First-principles data

formula, case, theory, remark, "shortest adsorbate–surface Cl–Hf distance (Cl of the adsorbate, Hf of the surface) [Å]", "shortest adsorbate–surface Mo–O distance (Mo of the adsorbate, O of the surface) [Å]", "vertical position of the precursor's Mo atom relative to the topmost non-hydrogen atom of the unperturbed layer, positive above [Å]", Q_Bader(adsorbate) [e]
clean a-HfO2 surface, "MoCl5 adsorbed on a full inhibitor layer of butanethiol (bound by BuSH → C4H9S* + H*; 0.8 per nm²), slab cell with a surface area of 1.19 nm²", r2SCAN+rVV10, one patch of a glass that a learned potential made, 2.56, 1.90, 0.0, -0.41